Calculated properties

Within PW6B95-D3(BJ)//ωB97X-D3(BJ) (ωB97X-V for some structures), the gas-phase ligand exchange WF6 + Ga(CH3)3 → W(CH3)F5 + Ga(CH3)2F (remark: not checked against measurements) is found to have an enthalpy of activation at 298 K (singlet pathway, from separated reactants) of 45.1 kJ mol⁻¹. gallium vacancy in the vicinity of the interface between a pseudomorphic Al$_{0.5}$Ga$_{0.5}$N layer and GaN(0001) (4.1 Å into Al$_{0.5}$Ga$_{0.5}$N off interface 1, where GaN presents its Ga face (0001) to Al$_{0.5}$Ga$_{0.5}$N, 4×N coordination) was studied in DFT-HSE06 (remark: one site in one model; this method missed its lab check), where its trap energy E$_{T}$ − E$_{v}$ in GaN band-edge reference, vertical transition -1 → -2 equals 2.41 eV, its lattice relaxation energy following the vertical -1 → -2 transition equals 0.62 eV, its trap energy E$_{T}$ − E$_{v}$ in GaN band-edge reference, vertical transition -2 → -1 equals 1.21 eV, its lattice relaxation energy following the vertical -2 → -1 transition equals 0.58 eV and its configuration coordinate displacement ΔQ for the -1/-2 transition equals 1.5 amu^½ Å. Within RPBE ΔSCF on r2SCAN+rVV10 geometries, a Ta atom (bonded to 5 F, and to Ni of the surface) of intact adsorbed TaF5 on pristine (010) facet of Pnma NiSi (smallest lattice constant b) (surface coverage 0.89 nm⁻²) (remark: its lab check passed, but had no case like this; the thin slab distorts; the surface is metastable, as it has a lower form; partly dissociated, with a bond stretched by over 18%; its calibration, in a metal, may not carry over; at best metastable, as a reacted form is lower; less sure for a transition metal in a compound) is found to have a Ta 4f7/2 core-level binding energy relative to E$_{F}$ (calibrated against one experimental peak) of 26.03 eV. Within LAK on r2SCAN geometries, an O atom (bonded to 3 Ga; 3.89 Å from the defect) at an O vacancy (charge +2; the missing O was bonded to 3 Ga; nearest metals Ga at 2.0 Å, Ga at 2.2 Å, Ga at 2.2 Å, Ga at 3.1 Å and Ga at 3.6 Å) in amorphous gallium zinc oxide with an atomic Ga:Zn ratio of 5:1 (remark: such values missed their lab check; a learned potential made the glass) is found to have a nuclear quadrupole coupling constant C_Q of ¹⁷O of 4.46 MHz. AlH$_{2}$ on Al-terminated Ni$_{2}$Al$_{3}$(10$\bar{1}$1) was studied in rev-vdW-DF2, where its d$_{min}$(Al_ads-Al_surf) equals 2.65 Å, its minimum bond length from adsorbed-species hydrogen to surface aluminum equals 1.73 Å and its maximum Al–H bond distance in the adsorbate equals 1.77 Å. An O atom (of a hydroxyl; neighbours Ga at 1.94 Å (which has 5 O), In at 2.29 Å (6 O), In at 2.62 Å (6 O); H at 0.972 Å; 0.97 Å from the defect) at interstitial H (charge +1; as a hydroxyl; nearest metals Ga at 2.5 Å, In at 2.7 Å, Ga at 2.9 Å, In at 3.1 Å and Zn at 3.1 Å) in non-crystalline InGaZnO$_{4}$ formed by cooling at 3 kelvin per picosecond was studied in HSE06 on r2SCAN geometries (remark: such values missed their lab check; a learned potential made the glass; the sign means little, as η is near 1), where its nuclear quadrupole coupling constant C_Q of ¹⁷O equals 6.77 MHz and its asymmetry parameter η of the electric field gradient tensor equals 0.94. Within r2SCAN+rVV10, a free-standing 4-cation-layer (0001) slab of hexagonal P-3m1 La$_{2}$O$_{3}$ (indexed with a = 3.9 Å, b = 3.9 Å, c = 6.1 Å, (2×2) slab, each surface with 3 adsorbed HF per 53 Å²) (remark: not checked against measurements; the film left that phase as it relaxed, and what it became depends on the search; the phase may yet survive in DFT) is found to have a mean surface M–(μ_3-F) bond distance of 2.59 Å, an average Bader charge on surface F atoms bonded to 3 cations of -0.84 e, a mean surface M–(μ_3-O) bond distance of 2.32 Å, an average Bader charge on surface O atoms bonded to 3 cations of -1.33 e, a mean surface M–(μ_4-O) bond distance of 2.42 Å and an average Bader charge on surface O atoms bonded to 4 cations of -1.35 e. Within LAK on r2SCAN geometries, an O atom (bonded to 1 In and 2 Ga; 3.31 Å from the defect) at interstitial H (charge +1; as a hydroxyl; nearest metals Ga at 2.5 Å, In at 2.6 Å, Zn at 2.7 Å, In at 2.8 Å and Ga at 2.8 Å) in amorphous In-Ga-Zn oxide (In:Ga:Zn = 2:3:1) (remark: such values missed their lab check; a learned potential made the glass; the sign means little, as η is near 1) is found to have a nuclear quadrupole coupling constant C_Q of ¹⁷O of -5.10 MHz. A Hf atom (in Cl3Hf; bonded to 3 Cl, and to 3 O of the surface) of reacted HfCl4 (split into Cl3Hf (on Ga and O) and Cl (on Ga)) on β-Ga$_{2}$O$_{3}$ (010) surface without adsorbates (surface coverage 0.73 nm⁻²) was studied in HSE06 ΔSCF on r2SCAN+rVV10 geometries (remark: not checked against measurements; the surface is metastable, as it has a lower form; other products may be lower; less sure for a transition metal in a compound), where its XPS chemical shift of Hf 4f7/2 vs. Hf bonded to 4 Cl in HfCl$_{4}$(g) equals -2.02 eV. Within DFT-r2SCAN, Si on C's site near the interface of nitrided SiO2 on the polar faces of 4H-SiC (0.4 Å into the 4H-SiC from interface 2, the C face, (000-1), of 4H-SiC against nitrided SiO2, at a site bonded to 1 O + 3 Si, Fermi level at the VBM of 4H-SiC, against Si and graphite) (remark: one site in one model; a charge may be bound only by the small cell; not checked against measurements) is found to have an E$_{form}$(q = -1) of 3.37 eV and an E$_{form}$(q = -2) of 6.86 eV. Within rev-vdW-DF2, an ordered monolayer of the carboxylic acid C7H5F9O2 (R-COOH → RCOO* + ½ H2, R = 1H,1H,2H,2H-perfluorohexyl) on clean Au(111) single-crystal surface (remark: not checked against measurements; without the herringbone reconstruction; a small difference, which magnifies errors) is found to have a differential reaction energy per molecule from 2.29 to 2.75 molecules/nm² (negative = favorable) of 0.1 eV and a differential reaction energy per molecule from 2.75 to 3.43 molecules/nm² (negative = favorable) of -0.2 eV. The reaction GeH3SiH3(g) → GeH2SiH3* + H* (dissociative adsorption) at the two atoms of one dimer (bare Ge and bare Ge) on otherwise H-terminated Ge(001)-(2×1) (slab model with a 2.56 nm² lateral cell) was studied in HSE06-D3(BJ)//r2SCAN+rVV10 with a ωB97M-V cluster correction (remark: r2SCAN+rVV10 missed its lab check on barriers), where its forward reaction barrier from the adsorbed state equals 0.76 eV, its relative energy of the transition state (zero = separated reactants) equals 0.10 eV, its ΔE‡_rev equals 2.26 eV and its overall kinetic barrier (largest cumulative energy climb between any state and a later one) equals 0.76 eV. Se substituting for N in Al$_{7}$GaN$_{8}$ in Cm (ordered alloy, site 4b, coordination 3 Al + 1 Ga, mean host bond length 1.90 Å, pure-element chemical potentials) was studied in r2SCAN with HSE06 band edges (remark: a lower state may be missing; not converged with the cell's size; not checked against measurements), where its formation energy ΔE$_{f}$ with the Fermi level at the center of the bandgap equals 3.65 eV and its most stable charge state with the Fermi level at midgap equals 1 e. P42/nmc-phase Hf$_{0.5}$Zr$_{0.5}$O$_{2}$ (tetragonal) (-2% biaxial strain relative to the polar phase's (011) plane, lowest-energy orientation for this phase, one Hf$_{16}$Zr$_{16}$O$_{64}$ SQS cell) was studied in r2SCAN+rVV10, where its mean bond length of hafnium atoms equals 2.138 Å and its mean bond length of zirconium atoms equals 2.154 Å. S on C's site next to interstitial O in 4H-SiC in P63mc (4H polytype, charge +1, spin 1/2, on the quasi-cubic site of C, about C1 symmetry, nucleus: Si with 4 C at 1.80 to 1.89 Å, 1.8 Å from the atom with the most spin) was studied in DD-PBE0 on HSE06 geometries (remark: this charge is never the stable one), where its Voronoi atomic spin population ρ equals 0.022 electrons. Within LAK ΔSCF on r2SCAN geometries, an O atom (bonded to 4 Hf at 2.04 to 2.56 Å; 3.2 Å from the defect's centre; 4.5 Å into the amorphous HfO2 from the electrode's outer plane) at F on O's site (1.8 Å into the amorphous HfO2 from the electrode's outer plane) in a stack of amorphous HfO2 between Ti3AlC(001) electrodes (remark: atoms' shifts narrowly missed their lab check; one small model of the interface; the stack's own moments are left out; the oxide's binding energies are probably too high) is found to have an O 1s BE (vs. E$_{F}$, calibrated to one measured line) of 531.16 eV. H$_{2}$O$_{2}$* → 2 OH* on O-precovered Mo(110) (10.7 O/nm²) (slab area 1.12 × 10⁻¹⁴ cm² per cell) was studied in optB88-vdW//rev-vdW-DF2 (remark: not checked against measurements; an adsorbed state may be short-lived; the layer has a lower arrangement that the search missed), where its ΔE$_{rxn}$ (species adsorbed separately) equals -5.09 eV. the reaction IrCp(CO)2* → IrCp(CO)* + CO* on Ir(111) precovered with 1.9 (Cp) per nm² (slab area 1.61 × 10⁻¹⁴ cm² per cell) was studied in rev-vdW-DF2 (remark: this method missed its lab check on clean surfaces' barriers; an adsorbate's ring lies on the surface, and has nearly left its metal; the layer has a lower arrangement that the search missed), where its transition-state energy relative to the adsorbed reactant equals 0.11 eV. Within ωB97M-V/SMD//B3LYP-D4 with no outer waters, the aqueous conversion of [RuO3(C2H5NO2)(H2O)] (trigonal bipyramidal, triplet, ligand bound by 1 amine N, protonated at carboxyl O) to [RuO2(C2H4NO2)(OH)(H2O)] (octahedral, singlet, ligand bound by 1 amine N and 1 carboxyl O) (balanced by liquid water; ligand, in any protonation state: glycinate) (remark: not checked against measurements) is found to have a standard-state Gibbs free energy change (25 °C) of 13.9 kJ mol⁻¹. Within a collision-limit estimate on CCSD(T)//PBE0-D3(BJ), the gas-phase reaction TaMe5 → TaMe4 + Me (remark: not checked against measurements) is found to have a common logarithm of an upper bound on the high-pressure-limit rate constant in s⁻¹ at 200 °C of -7.2, a common logarithm of an upper bound on the high-pressure-limit rate constant in s⁻¹ at 300 °C of -2.6 and a common logarithm of an upper bound on the high-pressure-limit rate constant in s⁻¹ at 400 °C of 0.5. Li on Al's site next to Li on Al's site in wurtzite AlN in P63mc (charge -1, spin 1/2, about C1 symmetry, nucleus: Al with 4 N at 1.86 to 1.95 Å, 1.95 Å from the atom with the most spin) was studied in DFT-HSE06 (remark: the ground state is unsure; the isotropic part lacks core polarization), where its isotropic ²⁷Al HFCC equals -8.58 MHz and its ²⁷Al dipolar hyperfine coupling b (A$_{∥}$ = a$_{iso}$ + 2b) equals 1.73 MHz. Within DLPNO-CCSD(T)/CBS//B3LYP-D4 plus ωB97M-V/SMD solvation, the aqueous reaction H2O2 + Si(OH)3(OSi(OH)2(NHSiH3)) → SiH3(NH2) + Si(OH)2(OOH)(OSi(OH)3) (1 molar in pure water, molecules treated as undissociated, explicit solvent omitted) (remark: checked against only a few measurements) is found to have a G(products) − G(reactants) at 25 °C of -12.7 kJ mol⁻¹. The C–Cl complex (C$_{\mathrm{O}}$–Cl$_{\mathrm{O}}$) in monoclinic O$_{2}$Zr (ground-state structure at each charge state q) was studied in DD-r2SCAN (remark: the supercell may bias an open shell's anisotropy; unreliable, as a carrier is only weakly bound; not checked against measurements), where its dE_f/dε_∥ ((001) biaxial strain, tension positive, charge state -2, E$_{F}$ = E$_{VBM}$) equals -393 meV/% and its strain coefficient of the formation energy for uniaxial stress along [100], tension positive, charge state q = -2, E$_{F}$ = VBM equals -136 meV/%. Within DFT-r2SCAN, Cu at the Σ19 (331)[1$\bar{1}$0] symmetric tilt grain boundary in fcc Al (with 1.15 solute atoms per square nanometre) (remark: this method missed its lab check) is found to have a segregation energy at the most stable site, relative to the most stable site in bulk Al (negative = bound) of -0.35 eV. wet-etch cleavage of the Si-C bond of SiF$_{3}$-C$_{6}$H$_{5}$ by HF in water (cluster stand-in for an as-deposited or plasma-exposed low-k film) (3 added explicit waters, c(etchant) = 1 mol/L, along the associative path) was studied in ωB97M-V/SMD//B3LYP-D4 (remark: this method missed its lab check), where its Gibbs free energy of the reactant complex relative to the separated reactants at 25 °C equals 22.4 kJ mol⁻¹, its ΔG‡(TS1) vs. separated reactants (Si–F formation + H transfer, 25 °C) equals 32.1 kJ mol⁻¹, its ΔG(separated reactants → intermediate adduct) at 25 °C equals 8.7 kJ mol⁻¹, its ΔG(TS2) vs. separated reactants (Si–C scission, 2 H transfers, 25 °C) equals 111.1 kJ mol⁻¹ and its ΔG(separated reactants → product complex) at 25 °C equals -89.7 kJ mol⁻¹. An O atom (bonded to C, and to 3 Co of the surface) of intact adsorbed butanal on uncovered (0001) face of cobalt (surface coverage 1.19 nm⁻²) was studied in RPBE ΔSCF on r2SCAN+rVV10 geometries (remark: not checked against measurements), where its core-level O 1s binding-energy shift (relative to O bonded to C in gaseous butanal, after adding the adsorbate-free surface's work function) equals -1.95 eV. An O atom (neighbours Ga at 1.83 Å (which has 4 O), Zn at 1.95 Å (4 O), Zn at 1.96 Å (4 O), Zn at 2.38 Å (4 O); 2.55 Å from the defect) at interstitial H (charge -1; as H on metal; nearest metals Zn at 1.7 Å, Zn at 1.8 Å, Zn at 1.9 Å, Zn at 2.6 Å and Zn at 3.3 Å) in amorphous gallium zinc oxide with an atomic Ga:Zn ratio of 1:2 was studied in DFT-r2SCAN (remark: not checked against measurements; a learned potential made the glass; usually not the lowest form at this charge; without the cell's charged background, about 0.2 eV higher per unit of positive charge; with the core hole its sign may differ), where its initial-state O 1s core-level shift (CLS) from the mean O binding energy in the defect-free film equals 0.20 eV and its change in the atom's initial-state O 1s binding energy on introducing the defect equals -0.44 eV. Re substituting for In in InP (ground-state structure at each charge state q) was studied in DFT-HSE06, where its formation energy change ΔE$_{form}$ of the defect in charge state 0 for a -1.5% hydrostatic change in cell volume equals -97 meV, its formation energy change ΔE$_{form}$ of the defect in charge state 0 for a +1.5% hydrostatic change in cell volume equals 94 meV, its formation energy at -2% (001) biaxial strain relative to the unstrained crystal, q = 0 equals -120 meV, its formation energy at +2% (001) biaxial strain relative to the unstrained crystal, q = 0 equals 118 meV, its formation energy relative to the unstrained crystal at -1% strain under [110] uniaxial stress, defect charge 0 equals -30 meV and its formation energy relative to the unstrained crystal at +1% strain under [110] uniaxial stress, defect charge 0 equals 29 meV. BeCu in Pm$\bar{3}$m (pure shear stress on the (110) plane in the [001] direction) was studied in DFT-r2SCAN, where its length of the most stretched Cu–Be bond at 0% shear strain equals 2.314 Å, its length of the most stretched Cu–Be bond at 1.4% shear strain equals 2.329 Å, its length of the most stretched Cu–Be bond at 3.5% shear strain equals 2.354 Å, its length of the most stretched Cu–Be bond at 7% shear strain equals 2.400 Å and its length of the most stretched Cu–Be bond at 10.5% shear strain equals 2.449 Å. Within DFT-r2SCAN, an O vacancy with added Cl near the interface of amorphous La2O3 on amorphous SiO2 (1.8 Å into the amorphous La2O3 from interface 1) (remark: one site in one model; one charge is only metastable; the glass itself may hold the carrier; a lower electronic state wasn't relaxed; includes a wider rearrangement of the stack; the same calculation in HSE06 missed its lab check) is found to have an E$_{t}$ − E$_{v}$ (0/-1), a-La$_{2}$O$_{3}$ of 3.95 eV. the gas-phase protolysis Cu(hfac)(vtms) + HI → Cu(vtms)I + Hhfac (Hhfac: hexafluoroacetylacetone (enol), hfac: hexafluoroacetylacetonate, vtms: vinyltrimethylsilane, SiC5H12) was studied in PBE0-D3(BJ)//ωB97X-D3(BJ) (remark: the same calculation in ωB97M-V missed its lab check on activation energies), where its enthalpy of activation at 298 K (singlet pathway, from separated reactants) equals -3.2 kJ mol⁻¹. Re at the Σ3 (111)[1-10] symmetric tilt grain boundary in bcc W (one solute atom per 0.70 nm²) was studied in RPBE (remark: only its sign in r2SCAN was checked against measurements), where its ΔW$_{sep}$ per solute atom (Rice-Wang), solute at the most stable site of either fracture surface, negative for embrittlement equals 0.13 eV.